[HSE06 on r²SCAN geometries] low-density a-InGaZnO4 model with ρ = 5.24 g·cm⁻³, O atom (neighbours Ga at 1.80 Å (which has 4 O), Zn at 1.93 Å (4 O), Zn at 1.93 Å (4 O); 2.57 Å from the defect) at an O vacancy holding one H (charge +1; as H on metal; the missing O was bonded to 1 Ga and 2 Zn; nearest metals Ga at 1.6 Å, Zn at 2.0 Å, Zn at 2.1 Å, Zn at 3.4 Å and Ga at 3.6 Å) (remark: such values missed their lab check; a learned potential made the glass): C_Q(¹⁷O) = 5.71 MHz, quadrupolar asymmetry = 0.48